DFT results

- AuAg4In (Cmmm), (010) surface, 12.5 Å film: r2SCAN (remark: doubtful) density of states N(E) averaged over approximately EF ± 0.2 eV 0.260 states/eV per atom
- InHf2B2 (Cmmm, #65), (110)-oriented surface, 6.1 Å thin film: MS0 density of states N(E) averaged over approximately EF ± 0.2 eV 0.489 states/eV per atom
- La2AsSb (P4/mmm, #123), (110)-oriented surface, 9.4 Å thin film: HSE06 density of states N(E) averaged over approximately EF ± 0.2 eV 0.046 states/eV per atom
- NbPt2, (110) film, about 10 Å thick: LDA density of states N(E) averaged over approximately EF ± 0.2 eV 0.620 states/eV per atom